DFT results

Within r²SCAN+U, a neutral V vacancy in TiV2O4 (Fd-3m) (V-rich) is found to have an E_form of 1.54 eV.
Within r²SCAN+rVV10, a neutral Cl vacancy in vacancy-ordered double perovskite Rb2ZrCl6 (Fm-3m) (Cl-rich) is found to have an E_form of 4.20 eV.
Within r²SCANh, a neutral vacancy on the zinc sublattice (V_{Zn}) in triclinic Zn7Mo6O24 (P-1) (zinc-rich environment) is found to have an E_form of -0.45 eV.
Within r²SCAN, a neutral vacancy on the copper sublattice (V_{Cu}) in orthorhombic BiCu3S3 (P212121) (copper-rich environment) is found to have an E_form of 0.09 eV.
Within r²SCAN, a neutral Tb vacancy in Tb2Pt6Ga (C2/m) (Tb-rich) is found to have an E_form of 5.04 eV.
A neutral vacancy on the oxygen sublattice (V_{O}) in orthorhombic Y2TiO5 (Pnma) (oxygen-rich environment) was studied in r²SCAN, where its E_form equals 5.92 eV.
A neutral Ge vacancy in BiGeTe3 (P-31m) (Ge-rich) was studied in r²SCAN+rVV10, where its E_form equals 1.69 eV.
Within r²SCAN, a neutral vacancy on the palladium sublattice (V_{Pd}) in tetragonal La2Pd5Ge2 (P4/mmm) (palladium-rich environment) is found to have an E_form of 1.07 eV.
Within r²SCAN, a neutral vacancy on the indium sublattice (V_{In}) in hexagonal Y2In (P63/mmc) (indium-rich environment) is found to have an E_form of 2.86 eV.
A neutral Cu vacancy in CuIn2AsTe2 (I-4m2) (Cu-rich) was studied in r²SCAN, where its E_form equals 0.27 eV.
Within r²SCAN+rVV10, a neutral vacancy on the tellurium sublattice (V_{Te}) in tetragonal ordered Cd0.75Zn0.25Te (I-42m) (tellurium-rich environment) is found to have an E_form of 2.73 eV.
Within r²SCAN, a neutral vacancy on the oxygen sublattice (V_{O}) in monoclinic Fe7Ti3O15 (Cc) (oxygen-rich environment) is found to have an E_form of 4.37 eV.
A neutral vacancy on the tungsten sublattice (V_{W}) in monoclinic CsTbW2O8 (C2/c) (tungsten-rich environment) was studied in r²SCAN, where its E_form equals 13.42 eV.
Within r²SCAN, a neutral N vacancy in Li3Ba2TaN4 (C2/c) (N-rich) is found to have an E_form of 4.05 eV.
Within r²SCAN, a neutral vacancy on the nitrogen sublattice (V_{N}) in orthorhombic MgGa2GeN4 (Pmn21) (nitrogen-rich environment) is found to have an E_form of 3.83 eV.
A neutral vacancy on the nitrogen sublattice (V_{N}) in cubic YZr3N4 (Pm-3m) (nitrogen-rich environment) was studied in r²SCAN, where its E_form equals 3.47 eV.
Within GGA-PBEsol, a neutral Zn vacancy in CaPt2Zn4 (P42/mnm) (Zn-rich) is found to have an E_form of 1.33 eV.
Within r²SCAN, a neutral vacancy on the carbon sublattice (V_{C}) in tetragonal ScNiC2 (P4/nmm) (carbon-rich environment) is found to have an E_form of 1.12 eV.
Within r²SCAN+U, a neutral vacancy on the oxygen sublattice (v_{O}) in triclinic Li4V5O10 (P1) (oxygen-rich environment) is found to have an E_form of 5.07 eV.
Within r²SCAN, a neutral vacancy on the oxygen sublattice (V_{O}) in monoclinic Ni2Ge3O8 (C2/m) (oxygen-rich environment) is found to have an E_form of 4.68 eV.
A neutral vacancy on the zinc sublattice (V_{Zn}) in tetragonal CuZn2GaTe4 (I-42m) (zinc-rich environment) was studied in r²SCAN+rVV10, where its E_form equals 1.66 eV.
A neutral Ag vacancy in AgInSeS (I212121) (Ag-rich) was studied in r²SCAN+rVV10, where its E_form equals 0.82 eV.
Within r²SCAN, a neutral vacancy on the copper sublattice (V_{Cu}) in orthorhombic Cu2HgGeTe2S2 (Fmm2) (copper-rich environment) is found to have an E_form of 0.27 eV.
A neutral vacancy on the oxygen sublattice (V_{O}) in hexagonal LuGaO3 (P63cm) (oxygen-rich environment) was studied in r²SCAN, where its E_form equals 5.18 eV.
Within r²SCAN, a neutral vacancy on the cobalt sublattice (V_{Co}) in rhombohedral Fe2Co2Al (R-3m) (cobalt-rich environment) is found to have an E_form of 1.80 eV.
Within r²SCAN, a neutral vacancy on the vanadium sublattice (v_{V}) in cubic V2RuGe (F-43m) (vanadium-rich environment) is found to have an E_form of 0.23 eV.
A neutral vacancy on the oxygen sublattice (V_{O}) in orthorhombic Ba8Mn8O23 (Amm2) (oxygen-rich environment) was studied in r²SCAN+U, where its E_form equals 2.72 eV.
A neutral vacancy on the selenium sublattice (V_{Se}) in tetragonal CuHg2InSe4 (I-42m) (selenium-rich environment) was studied in r²SCAN+rVV10, where its E_form equals 1.86 eV.
Within r²SCAN, a neutral vacancy on the chromium sublattice (V_{Cr}) in orthorhombic YCrO3 (Pnma) (chromium-rich environment) is found to have an E_form of 6.54 eV.
A neutral vacancy on the gallium sublattice (V_{Ga}) in monoclinic SrGa2As2 (P2/m) (gallium-rich environment) was studied in r²SCAN, where its E_form equals 2.08 eV.
A neutral Sn vacancy in BaSn3S4 (Pm) (Sn-rich) was studied in r²SCAN+rVV10, where its E_form equals 1.24 eV.
A neutral Zn vacancy in Ti3PdZn2 (Pmmm) (Zn-rich) was studied in r²SCAN, where its E_form equals 2.23 eV.